Simulation summary

According to rev-vdW-DF2, the sublimation Al2(C6H14NO)2(Me)4(s) → Al2(C6H14NO)2(Me)4(g) (C6H14NO has SMILES CC(C)N([O-])C(C)C) (molecular crystal, space group P-1, 1 formula unit per primitive cell) (remark: this method missed its lab check on differences between like compounds; this functional's sublimation energies depend on the pseudopotentials) has a static sublimation energy (no vibrations) of 132.8 kJ/mol, a sublimation enthalpy at 298 K of 130.2 kJ/mol, an energy to separate the crystal into unrelaxed molecules of 134.4 kJ/mol and an energy change of a free molecule on relaxing from its shape in the crystal of -1.6 kJ/mol.

According to PBE0-D4//rev-vdW-DF2, the sublimation 1/4 Zn4(C5H9O)4(Et)4(s) → ZnC7H14O(g) (C5H9O has SMILES [O-]CC1CCC1) (2 formula units per primitive cell of the I41/a molecular crystal) (remark: the same calculation in rev-vdW-DF2 missed its lab check on differences between like compounds) has a static sublimation energy (no vibrations) of 162.5 kJ/mol and a sublimation enthalpy at 298 K of 157.9 kJ/mol.

According to r2SCAN-D4//rev-vdW-DF2, CdBr$_2$(s) → CdBr$_2$(g) (layered structure, space group R-3m, 1 formula unit per primitive cell) (remark: the same calculation in rev-vdW-DF2 missed its lab check on differences between like compounds; the volume may be wrong, to judge by measurements) has a static sublimation energy (no vibrations) of 168.6 kJ/mol, a sublimation enthalpy at 298 K of 165.1 kJ/mol and a D4 dispersion part of the static sublimation energy of 27.7 kJ/mol.

At the r2SCAN-D4//rev-vdW-DF2 level, solid Bi(C5H9O)3 (C5H9O has SMILES CC(C)=CC[O-]) (molecules joined by long bonds, space group P21/c, 4 formula units per primitive cell) (remark: the same calculation in rev-vdW-DF2 missed its lab check on differences between like compounds; the crystal's bond lengths may be wrong, to judge by measurements) shows a static sublimation energy (no vibrations) of 177.1 kJ/mol, a sublimation enthalpy at 298 K (estimated as the static energy minus 2RT) of 172.1 kJ/mol and a D4 dispersion part of the static sublimation energy of 74.2 kJ/mol.

At the PBE0-D4//rev-vdW-DF2 level, solid Fe(C5H4Br)(C5H5) (C5H4Br has SMILES Brc1ccc[cH-]1) (molecular crystal, space group P21/c, 8 formula units per primitive cell) (remark: the same calculation in rev-vdW-DF2 missed its lab check on differences between like compounds) shows a static sublimation energy (no vibrations) of 81.3 kJ/mol, a sublimation enthalpy at 298 K (estimated as the static energy minus 2RT) of 76.4 kJ/mol and a D4 dispersion part of the static sublimation energy of 86.8 kJ/mol.

At the PBE0-D4//rev-vdW-DF2 level, solid In2(C8H5F3NO)2(OtBu)4 (C8H5F3NO has SMILES [O-]C(=Cc1ccccn1)C(F)(F)F) (molecular solid, P21/c, 4 f.u. per primitive cell, assumed isostructural with the aluminum analogue) (remark: the same calculation in rev-vdW-DF2 missed its lab check on differences between like compounds) shows a static sublimation energy (no vibrations) of 143.0 kJ/mol, a sublimation enthalpy at 298 K (estimated as the static energy minus 2RT) of 138.1 kJ/mol and a D4 dispersion part of the static sublimation energy of 160.4 kJ/mol.

According to r2SCAN+rVV10//rev-vdW-DF2, the sublimation 1/2 Al2(C11H21N3Si2)2(Me)2(s) → AlC12H24N3Si2(g) (C11H21N3Si2 has SMILES C[Si](C)(C)N=c1cccc([N-][Si](C)(C)C)[n-]1) (4 formula units per primitive cell of the P21/c molecular crystal) (remark: the same calculation in rev-vdW-DF2 missed its lab check on differences between like compounds) has a static sublimation energy (no vibrations) of 342.0 kJ/mol and a sublimation enthalpy at 298 K (estimated as the static energy minus 2RT) of 337.1 kJ/mol.

At the PBE0-D4//rev-vdW-DF2 level, the sublimation 1/2 Li2(hmds)2(C5H10O)2(s) → LiC11H28NOSi2(g) (C5H10O has SMILES C1CCOCC1) (4 formula units per primitive cell of the P21/c molecular crystal) (remark: the same calculation in rev-vdW-DF2 missed its lab check on differences between like compounds) shows a static sublimation energy (no vibrations) of 159.7 kJ/mol and a sublimation enthalpy at 298 K (estimated as the static energy minus 2RT) of 154.7 kJ/mol.

At the r2SCAN-D4//rev-vdW-DF2 level, solid La(C5H4SiMe3)3 (C5H4SiMe3 has SMILES C[Si](C)(C)c1cc[cH-]c1) (molecular crystal, orthorhombic, Pbca, Z = 8) (remark: the same calculation in rev-vdW-DF2 missed its lab check on differences between like compounds) shows a static sublimation energy (no vibrations) of 127.7 kJ/mol, a sublimation enthalpy at 298 K (estimated as the static energy minus 2RT) of 122.7 kJ/mol and a D4 dispersion part of the static sublimation energy of 95.4 kJ/mol.

At the r2SCAN+rVV10//rev-vdW-DF2 level, solid B3S3Br3 (SMILES BrB1SB(Br)SB(Br)S1) (molecular crystal, space group P21/c, 4 formula units per primitive cell) (remark: the same calculation in rev-vdW-DF2 missed its lab check on differences between like compounds) shows a static sublimation energy (no vibrations) of 89.1 kJ/mol and a sublimation enthalpy at 298 K of 84.5 kJ/mol.